Calculated properties

pristine rhodium (111) substrate, surface Rh atom (bonded to 9 Rh, and to 2 C of the adsorbate; 0.2 Å above the adsorbate-free surface's top heavy atom; one of 2 alike) beside reacted RuCp2 (split into C5H5Ru (on Rh) and C5H5 (on Rh)), coverage = 1.01/nm2 by PBEsol ΔSCF on r2SCAN+rVV10 geometries (remark: its lab check passed, but had no case like this; other products may be lower) -> BE(Rh 3d5/2) relative to the Fermi edge with single-line experimental calibration 307.17 eV, Rh 3d5/2 binding energy shift relative to the substrate peak -0.04 eV